DFT results

* Na$_2$CaBe$_2$F$_8$ (space group C2/c): r²SCAN0 heat of formation -3.63 eV/atom
* CaZnGe (space group P$\bar{6}$m2): r²SCAN heat of formation -0.60 eV/atom
* Lu$_4$Zn$_{15}$ (space group C2/m): r²SCAN heat of formation -0.32 eV/atom
* HfNi3Au2 (space group R3m): r²SCAN heat of formation -0.33 eV/atom
* TlFe4S5 (space group C2/m): r²SCAN heat of formation -0.58 eV/atom
* KMnBr$_3$ (space group Pnma): r²SCAN+U+rVV10 heat of formation -1.55 eV/atom
* Mn2VWO6 (space group P1): r²SCAN+U heat of formation -2.18 eV/atom
* double perovskite LiNd$_2$IrO$_6$: PBE heat of formation -2.28 eV/atom